DFT results

At the r2SCAN level, an O atom (bonded to 1 Ga and 2 Zn; 3.93 Å from the defect) at an O vacancy (charge +2; the missing O was bonded to 3 In and 1 Ga; nearest metals Ga at 2.1 Å, In at 2.3 Å, In at 2.4 Å, In at 2.5 Å and Zn at 3.1 Å) in amorphous-phase InGaZnO₄ (remark: not checked against measurements; a learned potential made the glass; includes a lasting rearrangement of the glass; without the cell's charged background, about 0.2 eV higher per unit of positive charge; with the core hole its sign may differ) shows an O 1s binding energy shift without final-state effects, relative to the O average in the defect-free film of -0.09 eV and an initial-state oxygen 1s core-electron binding energy minus that of the same atom without the defect of 0.45 eV.